Computed values

barium titanium sulfide BaTiS3 in #9, (110) face; r2SCAN meta-GGA; γ_surf 0.32 J/m2
Zr-Co-Rh compound ZrCoRh2 in #123; r2SCAN meta-GGA; bulk modulus B_0 198 GPa
CrAs in P63/mmc, (10-11) surface; r2SCAN meta-GGA; γ_surf 1.40 J/m2
iron tin selenide FeSnSe3 in #119; r2SCAN+rVV10; magnetic moment 0.00 μB/atom
Mg2NBr in R-3m; r2SCAN meta-GGA; density ρ 3.88 g/cm3; formation energy ΔE_cp relative to the most competing phases 78 meV per atom; cohesive energy E_c 3.53 eV/atom
Ti-Mo-Ga compound TiMo4Ga2 in #10, spin polarisation off; r2SCAN meta-GGA; mean atomic volume 15.2 Å3/atom
scandium molybdenum oxide Sc2MoO5 in #12; HSE06 hybrid DFT; magnetic moment 0.00 μB/atom
Be2BCN in #59; r2SCAN meta-GGA; bulk modulus B_0 189 GPa